a-Hf₀.₄₅Ti₀.₃₉Zr₀.₁₆O₂ / r2SCAN+rVV10 (remark: a learned potential made the glass) / dens. 6.650 g cm⁻³ / elastic modulus 133 GPa / average cation coordination number 6.09 / avg. bond length 2.051 Å / energy of formation from the elements -3.54 eV atom⁻¹
a-Hf₀.₅₃Si₀.₄₇OxNy (N/(N+O) = 0.08) / r2SCAN+rVV10 (remark: a learned potential made the glass) / dens. 5.931 g cm⁻³ / elastic modulus 105 GPa / average cation coordination number 4.97 / avg. bond length 1.925 Å / energy of formation from the elements -3.15 eV atom⁻¹
a-Hf₀.₄₉Al₀.₄Zn₀.₁₁O₁.₆₉ / r2SCAN+rVV10 (remark: a learned potential made the glass) / dens. 7.066 g cm⁻³ / elastic modulus 151 GPa / average cation coordination number 5.55 / avg. bond length 2.003 Å / energy of formation from the elements -3.35 eV atom⁻¹
a-Ta₀.₇₆Nb₀.₂₄O₂.₅ / r2SCAN+rVV10 (remark: a learned potential made the glass) / dens. 6.640 g cm⁻³ / elastic modulus 91.1 GPa / average cation coordination number 5.62 / avg. bond length 1.954 Å / energy of formation from the elements -2.98 eV atom⁻¹